First-principles data

Within HSE (25% exact exchange in Si, 33% in Ge) defect energies with mass action, Ga-doped Ge with a doping level of 10^20.3 cm⁻³ and a growth temperature of 900 °C is found to have a log10 of the free hole concentration p in cm⁻³ of 20.30 and a log₁₀ solid solubility (cm⁻³) of 20.72.
Ga-doped 4H-SiC (N_Ga = 10^18.6 cm⁻³, T_growth = 1600 °C, anion share = 1) was studied in VASP (PBEsol with hybrid band edges), where its log10 of the free hole concentration p in cm⁻³ equals 15.42, its compensating charge density (log10 of the value in cm⁻³) equals 14.98 and its solute supersaturation Δμ equals 0.179 eV.
CuGaSe2 with Li impurities at 10^18.8 cm⁻³, obtained under growth conditions of T = 950 °C, anion share 1 and Cu share 0.75 was studied in HSE (33% exact exchange) defect energies with mass action, where its log10 of the free hole concentration p in cm⁻³ equals 19.66, its compensating charge density (log10 of the value in cm⁻³) equals 17.87 and its solute supersaturation Δμ equals -0.743 eV.
Within VASP (PBEsol with hybrid band edges), GaAs grown at 1000 °C with anion share 0.7, incorporating 40% GaP and 10^17.9 zinc atoms per cm³ is found to have a log10 of the free hole concentration p in cm⁻³ of 17.81, a thermal ionisation energy of the acceptor of 0.0314 eV and a solute supersaturation Δμ of -1.09 eV.
Within HSE06 (33% exact exchange in cubic BN) defect energies in mass action, BP, doped with 10^18.1 cm⁻³ Be, grown at 1100 °C with anion share 0.58 and 10^−1 bar of hydrogen, annealed at 700 °C is found to have a log10 of the free hole concentration p in cm⁻³ of 17.86, a log₁₀ solid solubility (cm⁻³) of 18.65 and a solute supersaturation Δμ of -0.280 eV.
magnesium-doped Cu2O with a dopant concentration of 10^15 cm⁻³, annealed at 775 °C after growth at 1100 °C, an anion share of 1 and a hydrogen partial pressure of 10^−2 bar was studied in VASP (PBEsol) (remark: hydrogen from H2 or its compound with the anion, whichever gives it the lower chemical potential), where its log10 of the free hole concentration p in cm⁻³ equals 20.81.
SnSe (dopant: Na, doping density: 10^17.3/cm³, growth: 600 °C at anion share 1) was studied in our DFT code (r2SCAN), where its log10 of the free hole concentration p in cm⁻³ equals 20.22, its compensating charge density (log10 of the value in cm⁻³) equals 14.67 and its solute supersaturation Δμ equals -0.665 eV.
Within our DFT code (r2SCAN), WSe2 (dopant: Nb, doping density: 10^20.56/cm³, growth: 800 °C at anion share 0.3) is found to have a log10 of the free hole concentration p in cm⁻³ of 20.56, a thermal ionisation energy of the acceptor of 0.0823 eV and a solute supersaturation Δμ of -0.170 eV.
a 4H-SiC crystal grown in hydrogen (10^0 bar, 1800 °C, anion share 0.8) with Al incorporated at 10^20.2 cm⁻³ was studied in VASP (PBEsol with hybrid band edges) (remark: hydrogen from H2 or its compound with the anion, whichever gives it the lower chemical potential), where its log10 of the free hole concentration p in cm⁻³ equals 17.50 and its solute supersaturation Δμ equals 0.281 eV.
Within our DFT code (r2SCAN), zinc-doped GaAs with a dopant concentration of 10^20.65 cm⁻³, annealed at 425 °C after growth at 1000 °C, an anion share of 0.7 and a hydrogen partial pressure of 10^−1.5 bar is found to have a log10 of the free hole concentration p in cm⁻³ of 20.65, a compensating charge density (log10 of the value in cm⁻³) of 17.5, a log₁₀ solid solubility (cm⁻³) of 20.83 and a solute supersaturation Δμ of -0.140 eV.
GaAs (dopant: Be, doping density: 10^19.4/cm³, growth: 800 °C at anion share 0.7) was studied in VASP (PBEsol with hybrid band edges), where its log10 of the free hole concentration p in cm⁻³ equals 19.40, its thermal ionisation energy of the acceptor equals 0.0202 eV, its log₁₀ solid solubility (cm⁻³) equals 20.27 and its solute supersaturation Δμ equals -0.356 eV.
Within VASP (PBEsol), InP incorporating 15% AlP and 10^18.3 zinc atoms per cm³, grown at 720 °C with anion share 0.75 under a hydrogen pressure of 10^−1 bar and subsequently heat-treated at 550 °C is found to have a log10 of the free hole concentration p in cm⁻³ of 18.16, a thermal ionisation energy of the acceptor of 0.0449 eV, a compensating charge density (log10 of the value in cm⁻³) of 14.53 and a solute supersaturation Δμ of -0.208 eV.
Within our DFT code (r2SCAN), GaSb incorporating 45% GaAs and 10^17.8 zinc atoms per cm³, grown at 700 °C with anion share 0.5 under a hydrogen pressure of 10^−1 bar and subsequently heat-treated at 450 °C is found to have a log10 of the free hole concentration p in cm⁻³ of 17.76 and a solute supersaturation Δμ of -1.11 eV.
Si with 5% Ge, doped with 10^16.1 cm⁻³ Ga, grown at 900 °C was studied in VASP (PBEsol), where its log10 of the free hole concentration p in cm⁻³ equals 16.42 and its thermal ionisation energy of the acceptor equals 0.0348 eV.
Within VASP (PBEsol with hybrid band edges), WS2, doped with 10^20.56 cm⁻³ Nb, grown at 650 °C with anion share 0.3 is found to have a log10 of the free hole concentration p in cm⁻³ of 20.56 and a solute supersaturation Δμ of 0.502 eV.
SnS, doped with 10^18.4 cm⁻³ Na, grown at 300 °C with anion share 1 was studied in our DFT code (r2SCAN), where its log10 of the free hole concentration p in cm⁻³ equals 19.45 and its solute supersaturation Δμ equals -0.305 eV.